First-principles data

| Crystal | Symmetry | System | Theory | Result |
|---|---|---|---|---|
| CdZn3Se4 | P-43m | interstitial Cl | r2SCAN, against HSE06's band edges | donor depth below Ec 0.79 eV; defect acceptor level above the valence band edge 1.31 eV; depth of the deepest CTL from the closest band edge 0.79 eV |
| Zn₄Se₃S | R3m, #160 | Arᵢ defect | r2SCAN, against HSE06's band edges | donor depth below Ec 2.00 eV; depth of the deepest CTL from the closest band edge 0.48 eV |
| AgZnInSe3 | Cm | interstitial C | r2SCAN+rVV10, against HSE06's band edges | donor depth below Ec 0.72 eV; depth of the deepest CTL from the closest band edge 0.23 eV |
| SnV4O12 | C2 | Cr on Sn's site | r2SCAN, against HSE06's band edges | donor depth below Ec 3.10 eV; defect acceptor level above the valence band edge 2.28 eV; depth of the deepest CTL from the closest band edge 1.95 eV; photon energy ħω_max at the maximum of the defect emission band 1.71 eV; defect capture barrier Eb (classical) 1.26 eV |
| BiCoC3O3 | I41/amd | As on O's site | r2SCAN+rVV10, against HSE06's band edges | donor depth below Ec 2.22 eV; defect acceptor level above the valence band edge 0.61 eV; depth of the deepest CTL from the closest band edge 0.61 eV; photon energy ħω_max at the maximum of the defect emission band 1.41 eV; defect capture barrier Eb (classical) 2.29 eV |
| boron nitride | F4̄3m, #216 | Pd_B defect | r2SCAN, against HSE06's band edges | donor depth below Ec 4.14 eV; defect acceptor level above the valence band edge 3.58 eV; depth of the deepest CTL from the closest band edge 2.21 eV |
| MgB9N | R-3m | Mn on B's site | r2SCAN, against HSE06's band edges | donor depth below Ec 1.10 eV; defect acceptor level above the valence band edge 2.30 eV; depth of the deepest CTL from the closest band edge 1.10 eV; photon energy ħω_max at the maximum of the defect emission band 0.94 eV; defect capture barrier Eb (classical) 0.67 eV |
| zinc tantalate | Pbcn, #60 | Fᵢ defect | r2SCAN, against HSE06's band edges | donor depth below Ec 2.67 eV; depth of the deepest CTL from the closest band edge 1.98 eV; defect acceptor level above the valence band edge 1.98 eV |